## Ge(100)-(2×1), with one OH and one H on each dimer, and every OH on the same side of the row, reaction O-H* + ZrCp(NMe2)3 → O-Zr(C5H5)(NMe2)2* + HNMe2 (first ligand exchange), 1.28 nm² cell
rev-vdW-DF2//r2SCAN+rVV10 results
remark: not checked against measurements
adsorption energy prior to reaction, negative for binding: -0.98 eV
reaction energy from separated reactants to separated products: -1.39 eV
E_rxn at the most stable site found (separated products vs. separated reactants): -1.53 eV
E_rxn with the gaseous product still adsorbed, relative to the separated reactants: -2.06 eV
energy required to desorb the gaseous product: 0.67 eV

## encounter complex in the gas-phase protolytic reaction of Al(C2H5)3 with PH3 yielding Al(C2H5)2(PH2) and C2H6, S = 0
ωB97X-D3(BJ) results
d(H–C) for the bond formed by the reaction: 3.68 Å
Mayer bond order of the H–C bond formed in the reaction: 0.00

## amorphous In-Zn-O with In:Zn = 1:5, hydroxyl's O at interstitial H (charge -1; with two electrons trapped on metals)
r2SCAN ΔSCF results
remark: a learned potential made the glass; most sites may ionize in a larger cell; some sites include a lasting rearrangement of the glass; most sites are probably less stable than at charge +1
1-standard-deviation spread of the O 1s XPS chemical shift over 24 sites: 0.49 eV

## HfZrO4 (Pc), nearest-neighbor W_Hf–Al_Zr pair, polar orthorhombic phase, Hf and Zr in alternate (001) planes, charge -1, spin 1, about C1 symmetry, nucleus: O with 1 W at 2.03 Å, 1 Hf at 2.12 Å and 1 Zr at 2.16 Å, 2.03 Å from the atom with the most spin
HSE06 results
Np↑ − Np↓ in the atom's PAW sphere: 0.019 electrons

## isolated slab of 6 cation layers cleaved from bulk Fm-3m fluorite CeO2 parallel to (111), 1×2 cell with bare faces: 1 Zr substituted for Ce, 102 Å² cell, dopant layer = outermost cation layer
r2SCAN+rVV10 results
remark: not checked against measurements
mean doping-induced bond-vector change in cation layer 1 from the dopant-side face: 0.08 Å
mean doping-induced bond-vector change in cation layer 2 from the dopant-side face: 0.03 Å
mean doping-induced bond-vector change in cation layer 3 from the dopant-side face: 0.01 Å
mean doping-induced bond-vector change in cation layer 4 from the dopant-side face: 0.00 Å
mean doping-induced bond-vector change in cation layer 5 from the dopant-side face: 0.00 Å
mean doping-induced bond-vector change in cation layer 6 from the dopant-side face: 0.00 Å

## excess Rh atom in non-crystalline Hf2Si2O5N2, charge 0 e, most stable site in each amorphous cell, cell-averaged
r2SCAN results
remark: this method missed its lab check; a learned potential made the glass
dNN of Rh: 2.12 Å

## gaseous SeH(NiPr2)⁺, doublet, cation of: (diisopropylamido)hydridoselenium
ωB97X-D3(BJ) results
remark: the ion is at best metastable
stockholder (Hirshfeld) charge on Se: 0.36 e
charge from Hirshfeld population analysis on the lone H bound to the central Se: 0.09 e
Hirshfeld charge on the diisopropylamido ligand: 0.55 e
Hirshfeld spin density on Se: 0.37
Hirshfeld spin population on the terminal H atom bonded to the central Se: 0.01
Hirshfeld spin population of the diisopropylamide ligand: 0.62

## hexagonal MoTe2, Co_i center
r2SCAN+rVV10 with HSE06 band edges results
remark: a lower state may be missing
highest thermodynamically stable charge state: 1 e
minimum stable charge state: -1 e

## zinc-blende GaP (F-43m), Ru migration by the interstitial mechanism, path: the lowest for long-range travel, charge 0
r2SCAN results
remark: not checked against measurements
lowest principal component of the activation elastic dipole tensor, transition state minus the orientation average of the ground state (positive if the crystal expands): 1.6 eV
intermediate principal value of the saddle-point elastic dipole tensor relative to the orientation-averaged ground state (positive = expansive): 5.4 eV
largest eigenvalue of ΔPij = Pij(saddle) − ⟨Pij(ground state)⟩ averaged over orientations (positive for lattice expansion): 6.6 eV

## amorphous In-Zn-O with In:Zn = 2:1, In atom (bonded to 5 O and 1 H; to 6 O without the defect; 1.87 Å from the defect) at an O vacancy holding one H (charge +1; as H on metal; the missing O was bonded to 3 In; nearest metals In at 1.7 Å, In at 2.0 Å, In at 3.3 Å, Zn at 3.5 Å and In at 3.6 Å)
LAK on r2SCAN geometries results
remark: such values missed their lab check, which had only other elements; a learned potential made the glass; includes a lasting rearrangement of the glass
¹¹⁵In quadrupolar coupling constant C_Q: -65 MHz

## clean (010)-oriented NiSi surface (Pnma convention, b shorter than a and c), surface Ni atom (bonded to 4 Si, and to N and Ta of the adsorbate; 0.4 Å above the adsorbate-free surface's top heavy atom) beside reacted Ta(NMe2)5 (split into C8H24N4Ta (on Ni and Si) and C2H6N (on Ni and Si)), 0.44 nm⁻² coverage
r2SCAN ΔSCF on r2SCAN+rVV10 geometries results
remark: its lab check passed, but had no case like this; the thin slab distorts; the surface is metastable, as it has a lower form; its calibration, in a metal, may not carry over; other products may be lower
EB(Ni 2p3/2) (EF = 0, calibrated to one experimental line): 853.18 eV

## aqueous acid attack by H3O⁺ on cluster-modeled Ga2O3 (GaF2(H2O)-OGa(OH)2(H2O)) with hydrolytic Ga-O bond rupture, 3 extra explicit H2O, [etchant] = 1 M, hydrolysis pathway
ωB97M-V/C-PCM//B3LYP-D4 results
remark: this method missed its lab check; the metal has fewer neighbors than in many solids, so may react far more easily than its film; the metal may hold too few waters; ωB97M-V's barriers on metals are below measured ones; forms with a further bridge, which can be much lower, were left out
Gibbs free energy of activation ΔG‡ at 25 °C for the greatest climb from the reactants or any previously reached minimum: 57.6 kJ mol⁻¹
log10 k (Eyring, per bond, k in s⁻¹, 25 °C, 1 M etchant): 2.7

## clean Pd(111), surface Pd atom (bonded to 9 Pd, and to C of the adsorbate; 0.2 Å above the adsorbate-free surface's top heavy atom; one of 5 alike) beside reacted Mo(CO)6 (split into C5MoO5 (on Pd) and CO (on Pd)), 0.95 nm⁻² coverage
PBEsol ΔSCF on r2SCAN+rVV10 geometries results
remark: its lab check passed, but had no case like this; other products may be lower
EB(Pd 3d5/2) (EF = 0, calibrated to one experimental line): 335.55 eV
XPS chemical shift of Pd 3d5/2 from the substrate component: 0.46 eV

## the reaction Ni(acac)2* → Ni(CH3C(O)CC(CH3)O)(acac)* + H* on Al/Ni-terminated NiAl(110) precovered with 1.8 CH3CH(CH2)CH3 per nm², 1.64 nm² cell, acac: acetylacetonate
harmonic transition-state theory on optB88-vdW//rev-vdW-DF2 results
remark: the same calculation in rev-vdW-DF2 missed its lab check on clean surfaces' barriers; any barrier to entering the layer is left out; may be too fast, as any rise to the separated fragments isn't counted
log10 of the reactive sticking probability at 300 °C, assuming no blocking by the layer: -3.6

## O vacancy with 2 F atoms added near the interface between orthorhombic Hf0.5Zr0.5O2(100) and amorphous SiO2, depth in a-SiO2 = 1.9 Å, relative to interface 1
r2SCAN results
remark: one site in one model; shallow levels aren't counted
stable charge across the gap of orthorhombic Hf0.5Zr0.5O2: 0.00 e

## amorphous Ga2O3, O atom (bonded to 3 Ga; to 4 Ga without the defect; 2.45 Å from the defect) at an O vacancy with one H 2.4 Å away (charge -1; as H on metal; the missing O was bonded to 4 Ga; the metals nearest to the vacant site are Ga at 1.2 Å, Ga at 1.5 Å, Ga at 3.2 Å, Ga at 3.4 Å and Ga at 3.4 Å)
LAK on r2SCAN geometries results
remark: such values missed their lab check; a learned potential made the glass; metals trap two of the electrons
¹⁷O quadrupolar coupling constant C_Q: 5.05 MHz